DFT results

formula, space group, functional, interband ε2 (3 eV), interband ε2 (5 eV)
CaNi6Zn6, Immm, r2SCAN, 12, 5.0
Ni2AuZn3, "P4/mmm, No. 123", r2SCAN, 12, 7.9